DFT results

When orthorhombic Mg3In in Pmmm is calculated with r²SCAN, the partial DOS of In 5s states at E_F per eV and In atom is 0.090 and the partial DOS of In 5p states at E_F per eV and In atom is 0.43.
We ran r²SCAN on Y6AuS5 in C2/m and found that its partial DOS of Y 4d states at E_F per eV and Y atom is 0.55, its partial DOS of Au 5d states at E_F per eV and Au atom is 0.046 and its partial DOS of S 3p states at E_F per eV and S atom is 0.067.
We ran r²SCAN on CaAu6Si2 in P4/mmm and found that its partial DOS of Ca 3d states at E_F per eV and Ca atom is 0.24, its partial DOS of Au 5d states at E_F per eV and Au atom is 0.085 and its partial DOS of Si 3p states at E_F per eV and Si atom is 0.32.
We ran r²SCAN on triclinic SrAu6Al3 in P1 and found that its partial DOS of Sr 4d states at E_F per eV and Sr atom is 0.35, its partial DOS of Au 5d states at E_F per eV and Au atom is 0.066 and its partial DOS of Al 3p states at E_F per eV and Al atom is 0.40.
When Zr2CuGe4 in Cmcm is calculated with r²SCAN, the partial DOS of Zr 4d states at E_F per eV and Zr atom is 0.49, the partial DOS of Cu 3d states at E_F per eV and Cu atom is 0.11, the partial DOS of Ge 4s states at E_F per eV and Ge atom is 0.015 and the partial DOS of Ge 4p states at E_F per eV and Ge atom is 0.17.
We ran r²SCAN on monoclinic Y6PdSe3S2 in C2/m and found that its partial DOS of Y 4d states at E_F per eV and Y atom is 0.63, its partial DOS of Pd 4d states at E_F per eV and Pd atom is 0.093, its partial DOS of Se 4p states at E_F per eV and Se atom is 0.082 and its partial DOS of S 3p states at E_F per eV and S atom is 0.046.
We ran r²SCAN on orthorhombic Hf2Zr in Cmcm and found that its partial DOS of Hf 5d states at E_F per eV and Hf atom is 0.51 and its partial DOS of Zr 4d states at E_F per eV and Zr atom is 0.65.
When MnFe6Al3 in P21/m is calculated with r²SCAN, the partial DOS of Mn 3d states at E_F per eV and Mn atom is 0.57, the partial DOS of Fe 3d states at E_F per eV and Fe atom is 0.51 and the partial DOS of Al 3p states at E_F per eV and Al atom is 0.23.
When orthorhombic CoZnGa4 in Ibam is calculated with r²SCAN, the partial DOS of Co 3d states at E_F per eV and Co atom is 0.43, the partial DOS of Zn 3d states at E_F per eV and Zn atom is 0.007, the partial DOS of Ga 4s states at E_F per eV and Ga atom is 0.036 and the partial DOS of Ga 4p states at E_F per eV and Ga atom is 0.15.
When triclinic KOs2O8 in P-1 is calculated with r2SCAN+rVV10, the partial DOS of Os 5d states at E_F per eV and Os atom is 0.78 and the partial DOS of O 2p states at E_F per eV and O atom is 0.26.
When tetragonal La2Ni4Ge3Sb in P4mm is calculated with r²SCAN, the partial DOS of La 5d states at E_F per eV and La atom is 0.75, the partial DOS of La 4f states at E_F per eV and La atom is 0.082, the partial DOS of Ni 3d states at E_F per eV and Ni atom is 0.81, the partial DOS of Ge 4s states at E_F per eV and Ge atom is 0.046, the partial DOS of Ge 4p states at E_F per eV and Ge atom is 0.39 and the partial DOS of Sb 5s states at E_F per eV and Sb atom is 0.041.
We ran r2SCAN+rVV10 on rhombohedral NiAlTe in R3m and found that its partial DOS of Ni 3d states at E_F per eV and Ni atom is 0.28, its partial DOS of Al 3p states at E_F per eV and Al atom is 0.10, its partial DOS of Te 5s states at E_F per eV and Te atom is 0.004 and its partial DOS of Te 5p states at E_F per eV and Te atom is 0.20.